crystal, space group, case, method, remark, electron work function [eV]
Al4NiPtRu2(110), P4/mmm, 4.3 Å film, DFT (PBEsol), -, 4.9
La2PTe, R3m, "(11-20) surface, 8.5 Å film", r2SCAN+SOC, -, 2.8
Al2Pt3ZnZr3, -, "(010)-oriented slab, about 12 Å thick ({10-10} on the underlying hexagonal axes), with Pd for the outermost Pt", HISS+SOC, -, 3.8
GeNbRu(11-20), P-6m2, 4.2 Å film, DFT (r2SCAN), -, 4.6
yttrium disilicide, -, "(10-11)-oriented slab, about 8 Å thick", hybrid DFT (HSE06), doubtful, 4.1
MgN2Zr, -, "(001)-oriented slab, about 11 Å thick ({11-20} on the underlying hexagonal axes), with Cu for the outermost Mg", SCAN+rVV10, doubtful, 3.4
AuMg3Pd2Sc3(10-10), P-62m, 12.4 Å film, DFT (PBEsol), -, 3.5
Al3Hf3Ir2Rh(10-10), P-62m, 12.4 Å film, DFT (LDA), -, 4.0
MoTaW4(11-20), P-3m1, 11.2 Å film, DFT (r2SCAN), -, 4.8
Heusler Rh2CuSn, Fm-3m, "(110) surface, 8.7 Å film", DFT (PBEsol), -, 4.8
Rh2Sb(100), Pnma, 11.4 Å film, rev-vdW-DF2, -, 4.3
Au2SbSn2(010), Cmc2_1, 12.6 Å film, DFT (PBEsol), -, 4.4
ThCr2Si2-type As2BaRu2(101), I4/mmm, 11.8 Å film, rev-vdW-DF2, -, 4.3
AlRh2Sc3(110), P4/mmm, 9.1 Å film, rev-vdW-DF2, -, 4.1
AgCa2(100), I4/mmm, 9.2 Å film, DFT (r2SCAN), -, 3.1
Fe4Pd4Ni, I4/mmm, "(001) surface, 7.2 Å film", r2SCAN+rVV10, -, 4.5